{"compound": "Nb5 Sc1 Ta3", "space_group": "Imm2, No. 44", "method": "PET-OMAD-S (machine-learned potential)", "shear sound speed (polycrystalline) [km/s]": 1.282, "θ_D from the mean sound velocity [K]": 165.6}
{"compound": "Ge1 O8 Zr3", "space_group": "I-42m, No. 121", "system": "lithium at the zirconium position (8-fold site), 1 of 6 replaced", "method": "DFT (r2SCAN)", "length of lattice vector a [angstrom]": 5.103, "lattice constant c [angstrom]": 10.11, "⟨d⟩ from the doped site to its 8 NNs [angstrom]": 2.296, "volumetric strain based on volume per atom [%]": -0.240}
{"compound": "Ni8 P1(101) surface", "space_group": "I4/mmm, No. 139", "system": "9.4 Å thick film", "method": "DFT (r2SCAN)", "magnetic moment [μB per atom]": 0.49}
{"compound": "Cd1 Cu2 Ge1 Se2 Te2", "space_group": "Fmm2, No. 42", "system": "arsenic at the tellurium position, 1 of 8 replaced", "method": "DFT (r2SCAN)", "density of states N(E) averaged over approximately E_F ± 0.4 eV [states/eV per atom]": 0.275}